[HSE06 hybrid DFT] ordered Al₀.₇₅Ga₀.₂₅N, two-dimensional crystal (remark: doubtful: it includes the strain energy of another functional's geometry): mixing energy relative to isostructural AlN and GaN sheets = 2.416 meV per atom